First-principles data

Task: estimate the DFT (r2SCAN) result for BiCaCu (space group P6<sub>3</sub>/mmc, #194).
Answer: net magnetic moment 0.00 μB per atom

Task: estimate the Boltzmann equation in PET-MAD, on a structure that the potential relaxed and DFT didn't result for GeO<sub>4</sub>Pt (space group P2/m, #10) (temperature: 300).
Answer: share of the lattice thermal conductivity that is tunnelling between modes at 300 K by the Boltzmann equation in a learned potential 1 %, share of the heat-carrying phonons' scattering that is by four-phonon collisions at 300 K by the Boltzmann equation in a learned potential 9 % and free path beyond which half of the heat is carried at 300 K by the Boltzmann equation in a learned potential 51.4 nm

Q: What does DFT (r2SCAN) give for carbon nitride imide (C<sub>2</sub>HN<sub>3</sub>)?
A: The formation energy is 0.25 eV per atom.

Task: estimate the hybrid DFT (HSE06) result for (AsI3)(PI3) (space group R3).
Answer: calculated band gap 2.65 eV

Task: estimate the DFT (r2SCAN) result for AlCuF<sub>6</sub>K<sub>2</sub> (space group Fm-3m, #225).
Answer: density 3.59 g/cm³, energy above competing phases 79 meV/atom and cohesive energy 4.47 eV/atom

Q: What does DFT (r2SCAN) give for Li<sub>2</sub>MgSn (space group Fm-3m, #225)?
A: The density is 3.55 g/cm³, the energy above competing phases is 45 meV/atom, the cohesive energy is 2.39 eV/atom and the states at Fermi level is 0.20 per eV per atom.

Q: What does DFT (r2SCAN) give for PPt<sub>2</sub>Sr (space group P6<sub>2</sub>22, #180)?
A: The density is 10.64 g/cm³, the energy above competing phases is -2 meV/atom, the cohesive energy is 5.19 eV/atom and the states at Fermi level is 0.41 per eV per atom.

Task: estimate the hybrid DFT (HSE06) result for MgO<sub>2</sub> (space group P6<sub>3</sub>/mmc, #194).
Answer: volume 9.9 Å³ per atom